DFT results

Q: What does r²SCAN give for a bismuth–aluminum defect pair (Bi_Ge–Al_Ge) in diamond-cubic Ge (C_3v configuration in the 0 charge state, lattice constants fixed at measured values)?
A: The mean distance from Al to 3 Ge neighbours (for the defect's Al, 64-site cell, one k-point) is 2.412 Å and the net spin moment is 0 μB.